DFT results

Compound	Symmetry	Case	Theory	Result
SrNi2As2	I4/mmm	(101) face, thickness t = 7.6 Å	RPBE	density of states within about 0.2 eV of the Fermi level 0.596 states/eV per atom
HfVSe4	P2/m	2D sheet, 2-layer	PBE	density of states within about 0.2 eV of the Fermi level 0.437 states/eV per atom; spin polarisation near the Fermi level 75.54 %; largest spin moment on one atom 1.185 μB
NbMoS4	Cm	-	r²SCAN+rVV10	density of states within about 0.2 eV of the Fermi level 0.453 states/eV per atom
Cu2ZrP2	P-3m1	(0001) face, thickness t = 6.1 Å	revPBE	density of states within about 0.2 eV of the Fermi level 0.176 states/eV per atom